DFT results

[r2SCAN+rVV10] amorphous Al2O3 with 7.2 OH per nm², band of the bend of OH bonded to Al (one mode per cell) at the reacting site before the step O-H* + SiMe3(NMe2) → O-SiMe3* + HNMe2, 1.1 nm² cell (remark: not checked against measurements; one small patch, and a learned potential made the glass): IR intensity per cell with the field normal to the surface = 100 km/mol
[r2SCAN+rVV10] polar Pca2₁ phase of ZrO₂ with 3.12 cat.% Al and 3.12 cat.% Ta, zero external stress, random alloy modelled by one Zr₃₀AlTaO₆₄ SQS: effective coordination number of O = 3.3, average first-shell bond length of O = 2.131 angstrom
[DFT (PBEsol)] MgO (Fm3̄m, No. 225), In in an interstitial position, in the lowest-energy configuration along its migration path (remark: a rival form or path lies close; not checked against measurements): lowest eigenvalue of the elastic dipole tensor in charge state +1, with the Fermi level at the VBM (positive for lattice expansion) = 35.6 eV, median eigenvalue of Pij for q = +1 and EF = Ev (positive = lattice expansion) = 35.6 eV, P1 in the +1 charge state for EF = Ev (elastic dipole principal values ordered P1 ≥ P2 ≥ P3, positive for dilatation of the crystal) = 42.8 eV
[B3LYP-D4/C-PCM] the third transition state in the aqueous cleavage of the Al-O bond of Al(OH)2(H2O)-OAl(OH)2(H2O) (a cluster model of Al2O3) by H2O2 (keeping its O-O bond), 3 further explicit waters, etchant at 1 mol/L, a path on which the metal first binds the new group; at this point: Al-O breaks: length of the Al–O bond to the leaving group = 2.669 angstrom, imaginary frequency (absolute value) = 89 cm-1
[RPBE//r2SCAN+rVV10] (2×1)-reconstructed Si(100) carrying one Cl on every dimer atom, etch step (*Ge)2SiCl2 + HCl(g) → (*Ge)SiCl3 + *GeH (HCl breaking the Si-Ge back bond; once the site has reacted with 1 Cl2; Ge in place of two of the site's Si neighbours), 1.18 nm² supercell (remark: not checked against measurements; includes the strain of a crowded layer): initial-state adsorption energy E_ads (negative values indicate binding) = 0.09 eV, reaction energy relative to the separated reactants = 0.67 eV, product energy relative to the isolated reactants, at the most favourable site found = -0.24 eV
[HSE06 on r2SCAN geometries] amorphous In-Ga-Zn-O (In:Ga:Zn = 4:1:1), Zn atom (neighbours O at 1.90, 1.97 and 2.01 Å; H at 1.65 Å; nearest metal Ga at 2.89 Å; 1.65 Å from the defect) at interstitial H (charge -1; as H on metal; nearest metals Zn at 1.7 Å, Ga at 1.7 Å, Zn at 2.3 Å, Zn at 2.7 Å and Ga at 3.1 Å) (remark: such values missed their lab check; a learned potential made the glass; usually not the lowest form at this charge): ⁶⁷Zn NMR quadrupolar coupling parameter C_Q = -18.8 MHz, EFG tensor asymmetry = 0.72
[r2SCAN-D4//ωB97X-D3(BJ)] gas-phase dissociative ionization e⁻ + Si(O)HMe → Si(O)Me⁺ + H + 2 e⁻ (remark: not checked against measurements): minimum energy thermochemically required for the reaction at 0 K = 11.67 eV
[DFT-LDA] polar o-phase of HfO₂ (Pca2_1) with Sn substituting 3.12% of the cations and 1.56% of the O sites left vacant without charge compensation, stress-free boundary conditions, one quasirandom Hf₃₁SnO₆₃ simulation cell, whole-cell polarization switching that swaps polar and spacer layers (remark: not checked against measurements): reaction energy of polarization switching, E_final − E_initial, without dopant rearrangement = 21.2 meV per formula unit, spontaneous polarization Ps (half the switched charge along c) = 54.6 μC cm⁻²
[transition-state theory on rev-vdW-DF2//r2SCAN+rVV10] clean Cu(111) surface, HfCl4 adsorbed on a full inhibitor layer of iodoethane (bound by EtI → C2H5* + I*; 2.7 per nm²), surface cell area 1.48 nm², p = 10 Pa (remark: not checked against measurements; the inhibitors move aside, over an unknown barrier; with estimated vibrations): log10 of the equilibrium fractional coverage by the intact molecule at 250 °C, ignoring reactions = -10.2
[RPBE] Σ83 (735)[11-2] symmetric tilt grain boundary in CsCl-type RhAl (remark: not checked against measurements): work of separation of the interface = 2.46 J m-2
[scalar-relativistic PBE0] an isolated pair of neutral H and I atoms, lowest electronic state found, relative to the separate atoms (remark: not checked against measurements): potential energy of interaction with the atoms 0.6 Å apart = 75.16 eV, potential energy of interaction with the atoms 0.7 Å apart = 45.55 eV, potential energy of interaction with the atoms 0.8 Å apart = 27.11 eV, potential energy of interaction with the atoms 0.9 Å apart = 15.30 eV, potential energy of interaction with the atoms 1 Å apart = 7.743 eV, potential energy of interaction with the atoms 1.1 Å apart = 2.962 eV
[LAK on r2SCAN geometries] reduced-density amorphous InGaZnO₄ (ρ = 5.24 g cm⁻³), O atom (neighbours Zn at 1.90 Å (which has 4 O), In at 2.02 Å (4 O), In at 2.18 Å (6 O); 2.43 Å from the defect) at interstitial H (charge 0; as H on metal; nearest metals Zn at 1.8 Å, In at 2.4 Å, Zn at 2.6 Å, In at 2.7 Å and Zn at 2.8 Å) (remark: a learned potential made the glass; the structure isn't a minimum in HSE06; this form is never the stable one in HSE06): s-orbital spin population in the atom's PAW sphere = 0.004 electrons, p-projected spin density integrated over the atomic PAW sphere = 0.160 electrons
[DFT (PBEsol)] W(110), with half a layer of O in threefold hollows (2×1), band of the symmetric W-O stretch of O bonded to three W (8 modes per cell), 1.1 nm² surface cell: average length of the stretching bonds = 2.052 angstrom
[optB88-vdW//rev-vdW-DF2] breaking of the Cl–Si bond of surface-bound SiCl, giving Cl* and Si*, on Rh(211) predosed to 23.4 Si per nm², supercell area of 1.07 nm² (remark: the same calculation in rev-vdW-DF2 missed its lab check on clean surfaces' barriers; the layer has a lower arrangement that the search missed; the barrier may be far too high, as the path may not begin at the reactant's lowest pose; the surface itself rearranges; counts from the reactant's rearranged layer; the top may be too high, as its layer is in a higher form than the reactant's; only an estimate, as no saddle converged): transition-state energy relative to that on the clean surface, both referenced to the gas phase = 5.57 eV
[HSE06 ΔSCF on r2SCAN geometries] amorphous In-Ga-Zn-O (In:Ga:Zn = 5:1:3), hydroxyl's O at an O vacancy holding two H (charge +2) (remark: a learned potential made the glass; some sites include a lasting rearrangement of the glass): site-to-site variation (1σ) in the O 1s core-level shift across 4 sites = 0.32 eV
[r2SCAN+rVV10] hexafluoroacetylacetone (enol) adsorbed on hydroxylated wurtzite ZnO(10-10), with 3.0 terminal OH, 3.0 bridging OH and 3.0 H2O per nm², 0.75 intact molecules per nm² (remark: at best metastable, as a reacted form is lower in r2SCAN+rVV10): E_def,surf = 0.07 eV, adsorbate preparation energy = 0.04 eV, interaction energy between the deformed adsorbate and the deformed surface = -0.88 eV, ΔEc,nl on adsorption (nonlocal dispersion term) = -0.46 eV
[ωB97M-V/SMD//B3LYP-D4 with no outer waters] aqueous [SnF(OH)(H₂O)₂] complex, sawhorse structure, 2S + 1 = 1: highest occupied MO energy = -9.138 eV, orbital energy of the possibly diffuse LUMO = 0.808 eV, Gibbs energy of solvation in a continuum solvent = -121.7 kJ/mol, total dipole μ_tot = 8.21 D
[CCSD(T)//ωB97X-D3(BJ)] the gas-phase ion-pair formation e⁻ + InH2F → InHF⁺ + H⁻ + e⁻ (remark: not checked against measurements): minimum energy thermochemically required for the reaction at 0 K = 9.91 eV
[HSE06 on r2SCAN geometries] amorphous In-Ga-Zn-O (In:Ga:Zn = 5:1:6), Zn atom (bonded to 4 O; 3.61 Å from the defect) at an O vacancy holding one H (charge +1; as H on metal; the missing O was bonded to 4 In; nearest metals In at 1.9 Å, In at 2.3 Å, In at 2.3 Å, In at 2.4 Å and In at 3.8 Å) (remark: such values missed their lab check; a learned potential made the glass): ⁶⁷Zn NMR quadrupolar coupling parameter C_Q = -21.9 MHz
[HSE06 at r2SCAN's lattice] baddeleyite-type HfO₂, complex formed by F in an interstitial position and H in an interstitial position, defect charge 0, C1 point symmetry: H-O bond distance at the defect site = 0.966 angstrom, H···A distance (A = nearest acceptor faced by the defect H, here O) = 1.839 angstrom, defect bond length d_F-Hf (shortest) = 2.093 angstrom
[optB88-vdW//rev-vdW-DF2] TiSi₂(0 1 1) surface (Fddd, No. 70), outer planes as cut: Ti2/Si2/Si2/Ti2 at depths of 0.0/1.0/2.0/3.0 Å, axes: 4.8 × 8.3 × 8.5 Å (remark: not checked against measurements; in this method the crystal is unstable against its neighbouring phases): surface energy γ (at mid-range chemical potentials) = 2.70 J m-2
[r2SCAN+rVV10] a-SiO₂ with a surface OH coverage of 4.1 per nm², reaction [C8H10O2Si]H* + RuO4 → [C8H10O2Si]ORuO2(OH)* at a full inhibitor layer of trimethoxy(phenyl)silane (bound by SiPh(OMe)3 + H* → SiC8H11O2* + CH4O; 2.1 per nm²), surface cell area 1.45 nm² (remark: not checked against measurements; one patch of a glass that a learned potential made; the slab has a lower form): saddle-point energy relative to the isolated reactants = 0.26 eV, activation energy from the adsorbed state = 0.79 eV, energy change of reaction from isolated reactants to adsorbed products = -1.63 eV
[HSE06 on r2SCAN geometries] bulk GaN (P63mc) in which sulfur occupies 2.78% of the nitrogen positions (impurity density 1.2×10²¹ cm⁻³), periodic neutral impurities, r2SCAN lattice of the undoped host, spin-orbit coupling neglected (remark: this method missed its lab check): rigid-band optical mass m*_opt along c of the undoped crystal at matched electron density = 0.413 mₑ, Drude effective mass transverse to the c axis of the dopant-free host with the same number of electrons in rigid bands = 0.465 mₑ
[optB88-vdW//rev-vdW-DF2] decomposition of surface-bound CH₃CHC to surface-bound CH₂CHC and hydrogen adatom on Ni(111) (remark: the same calculation in rev-vdW-DF2 missed its lab check): reaction barrier measured from the adsorbed reactant = 0.90 eV
[ωB97M-V/SMD//B3LYP-D4 with no outer waters] aqueous [NbO(C₂O₄)(OH)(H₂O)₂] complex, distorted octahedral, singlet, ligand bound by 2 carboxyl O; ligand, in any protonation state: oxalate: highest occupied MO energy = -10.309 eV, orbital energy of the possibly diffuse LUMO = 0.158 eV, Gibbs energy of solvation in a continuum solvent = -225.4 kJ/mol, total dipole μ_tot = 19.61 D
[HSE06 on r2SCAN geometries] amorphous In-Zn-O with In:Zn = 1:1, O atom (bonded to 4 In; 2.93 Å from the defect) at interstitial H (charge -1; as a hydroxyl; nearest metals In at 2.6 Å, In at 2.7 Å, In at 2.7 Å, Zn at 2.9 Å and Zn at 3.1 Å) (remark: such values missed their lab check; a learned potential made the glass; metals trap two of the electrons, and in HSE06 such forms are almost never as stable as charge +1; includes a lasting rearrangement of the glass): ¹⁷O quadrupole coupling constant (C_Q) = -0.86 MHz
[TASK] regular near-interface Si–Si bond in SiO₂/Si(001) model 3, at a depth of 1.6 Å in the Si from interface 1 (remark: one site in one model; shallow levels aren't counted): equilibrium charge state for any Fermi level position in the Si gap = 0.00 e
[rev-vdW-DF2//r2SCAN+rVV10] amorphous Si3N4 with 4.3 NH2 and 4.3 NH per nm², bis(ethylcyclopentadienyl)ruthenium adsorbed on a full inhibitor layer of HCOOH (bound by HCOOH + NH2* → CHO2* + NH3; 4.3 per nm²), less one molecule per cell,, 1.16 nm² cell (remark: not checked against measurements; crowded by its periodic images; one patch of a glass that a learned potential made; the slab has a lower form): adsorption energy for molecular (undissociated) adsorption, negative if favourable = -0.93 eV
[r2SCAN meta-GGA] Cu substituting for Al at the Σ9 (221)[1-10] symmetric tilt grain boundary in CsCl-type RuAl, 1.25 solute atoms per nm² (remark: not checked against measurements): segregation energy at the most favourable site relative to the corresponding bulk RuAl site, negative if bound = -0.37 eV
[r2SCAN meta-GGA] Pb-doped polar orthorhombic Hf₀.₅Zr₀.₅O₂ (Pca2₁) with Pb on 9.38% of cation sites and charge-compensating vacancies on 4.69% of O sites, stress-free boundary conditions, one quasirandom Zr₁₅Hf₁₄Pb₃O₆₁ simulation cell, whole-cell polarization switching that swaps polar and spacer layers (remark: not checked against measurements): transition-state energy for polarization switching, relative to the initial polar state = 53.9 meV per formula unit, reaction energy of polarization switching, E_final − E_initial, without dopant rearrangement = 47.3 meV per formula unit, spontaneous polarization Ps (half the switched charge along c) = 39.1 μC cm⁻²
[r2SCAN+rVV10] amorphous MoO₃ slab with a surface OH density of 4.1 per nm², modeling the native oxide on molybdenum, HfCl4 adsorbed on a full inhibitor layer of acetylacetone (enol) (bound by Hacac + OH* → C5H7O2* + H2O; 4.1 per nm²), surface cell area 1.46 nm² (remark: one patch of a glass that a learned potential made; the inhibitor has turned some surface atoms into loose molecules, and may etch): minimum interatomic distance between Hf of the adsorbed molecule and O of the inhibitor layer = 2.06 angstrom, precursor Hf height above the top non-hydrogen atom of the undisturbed layer = 0.0 angstrom, net charge of the adsorbed molecule by Bader charge analysis = -0.15 e
[ωB97M-V//ωB97X-D3(BJ)] formation of the CaH⁺/H⁻ ion pair in electron collisions with free CaH₂ molecules (remark: not checked against measurements): minimum energy thermochemically required for the reaction at 0 K = 7.46 eV